r2SCAN predicts that Al₂Ga₇Zn₂ (space group #12) has a real part of the dielectric function at 633 nm of -47 and an imaginary part of the dielectric constant at a wavelength of 633 nm of 31.

r2SCAN+U+rVV10 predicts that MnMgCsCl₆ (space group #5) has an absolute difference between majority- and minority-spin VBM energies of 0.65 eV and a width of the fully spin-polarized energy window above the CBM of 2.61 eV.

r2SCAN predicts that Ga₃PdLa₂ (space group #69) has a d_NN(Ga–Ga) of 2.50 angstrom, a Pd–Ga nearest-neighbor distance of 2.59 angstrom and a La–Pd nearest-neighbor distance of 3.21 angstrom.

r2SCAN gives Pb₂Zn₃P₂O₁₄Te₂ (space group #14) a CBM effective mass of 0.52 m0.

r2SCAN gives Zr3PtC (space group Cmcm) a CIELAB lightness L* of 78, a CIELAB a* of -2, a CIELAB b* of 12 and a C*_ab of 12.

r2SCAN predicts that the 193Ir Mössbauer spectrum of IrRu₃V₂ (space group #10) has an isomeric shift of iridium referred to Ir metal of 0.97 mm/s.

r2SCAN+U gives NpNa₆O₆ (space group #148) a main component V_zz of the EFG tensor at Na of -1.57 ×10²¹ V/m², a Na quadrupolar asymmetry parameter η_Q of 0.82, an abs(C_Q) for Na of 3.95 MHz, a highest Na NQR frequency of 2.19 MHz, a main component V_zz of the EFG tensor at O of 2.62 ×10²¹ V/m² and an O quadrupolar asymmetry parameter η_Q of 0.47.

In the lab, NH4NO3 (P-421m) shows a formation enthalpy of -363 kJ/mol (II, 291 K). r2SCAN+rVV10 gives NH₄NO₃-II a formation energy per atom of -0.6 eV atom⁻¹.

r2SCAN+rVV10 gives ZrTlCsCl₆ (space group #163) a Zr–Cl nearest-neighbor distance of 2.48 angstrom, a Tl–Cl nearest-neighbor distance of 3.18 angstrom and a Cs–Cl nearest-neighbor distance of 3.39 angstrom.

r2SCAN gives In₃La₅O (space group #140) an unscreened intraband plasma energy of 1.36 eV, a lowest of the three principal unscreened plasma energies of 1.21 eV, a lowest-energy plasmon of 11.49 eV, a localised surface plasmon Q factor (−ε_1/ε_2) for 633 nm light of 0.13, a solar energy absorption of an opaque layer of 46 % and a daylight transmittance of a 10 nm film of 33 %.

r2SCAN gives LaRhIr2Ga4 (space group R-3m) an ω_p of 4.26 eV, an RMS Fermi velocity of 5.67 ×10⁵ m/s, a product of resistivity and mean free path of 17.3 ×10⁻¹⁶ Ω m², an ω_p,min of 2.33 eV, a maximum plasma frequency of 4.95 eV and a ρλ product along the best axis of 13.0 ×10⁻¹⁶ Ω m².

r2SCAN+rVV10 predicts that BOS (space group #1) has a bulk modulus B_0 of 36 GPa.

r2SCAN predicts that Zn₃TiZr₄ (space group #123) has a maximum integrated spin magnetization within an atomic sphere of 1.37 μ_B.

r2SCAN predicts that K2(OH)Br (space group P21/m) has a mean K Bader volume of 21.7 Å³, a mean O Bader volume of 21.2 Å³, a mean H Bader volume of 3.9 Å³ and a mean Br Bader volume of 46.0 Å³.

r2SCAN gives V3Al2C (space group P4132) an ε″ (interband, 3 eV) of 16 and an ε″ (interband, 5 eV) of 12.

r2SCAN predicts that Zn2GeSiN4 (space group I-42m) has an elastic stiffness C11 of 297 GPa, an elastic stiffness C12 of 174 GPa, an elastic stiffness C13 of 150 GPa, an elastic stiffness C33 of 311 GPa, an elastic stiffness C44 of 146 GPa and an elastic stiffness C66 of 183 GPa.

r2SCAN predicts that Ga₄CuCa₅ (space group #123) has an unscreened intraband plasma energy of 5.83 eV, a lowest of the three principal unscreened plasma energies of 5.16 eV, a lowest-energy plasmon of 11.30 eV, a localised surface plasmon Q factor (−ε_1/ε_2) for 633 nm light of 1.1, a solar energy absorption of an opaque layer of 30 % and a daylight transmittance of a 10 nm film of 42 %.

r2SCAN gives ZnPd₃Ba₄ (space group #25) a Ba 5p orbital occupancy per atom of 6.0, a DOS-weighted average of E − E_F over occupied Ba 5p states of -14.11 eV, a Pd 4d orbital occupancy per atom of 9.7, a DOS-weighted average of E − E_F over occupied Pd 4d states of -2.64 eV, a Zn 3d orbital occupancy per atom of 10 and a DOS-weighted average of E − E_F over occupied Zn 3d states of -7.43 eV.

r2SCAN gives GaRhRuCr (space group #216) a mean net atomic charge of Cr from Bader analysis of 0.97 e, a mean net atomic charge of Ru from Bader analysis of -0.64 e, a mean net atomic charge of Rh from Bader analysis of -0.80 e and a mean net atomic charge of Ga from Bader analysis of 0.47 e.

r2SCAN gives MgFe4B4 (space group P42/n) a magnetization M of 0.0 μ_B/atom.

r2SCAN gives Pd7BiSb2 (space group I4/mmm) a reflectance at 450 nm of 50 %, a reflectance at 550 nm of 56 %, a reflectance at 633 nm of 59 % and a reflectance at 650 nm of 60 %.

r2SCAN shifted to the HSE06 gap predicts that UPb₂SrO₈ (space group #65) has a long-wavelength limit of the optical refractive index n_∞ of 2.20, an electronic dielectric constant of 4.85, an optical constant n at 589 nm of 2.36, a zero-frequency electronic birefringence Δn(0) of 0.178, a birefringence at 589 nm of 0.199 and a direct absorption edge (α = 1 μm⁻¹) of 2.25 eV.

r2SCAN gives AuZnCuF₆ (space group #15) a Cu-projected spin moment magnitude from a calculation with spin-orbit coupling of 0.74 μ_B and an Au-projected spin moment magnitude from a calculation with spin-orbit coupling of 0.52 μ_B.

r2SCAN gives Al₂PdZr (space group #62) a mean Zr Bader volume of 15.7 Å³, a mean Pd Bader volume of 25.6 Å³ and a mean Al Bader volume of 13.2 Å³.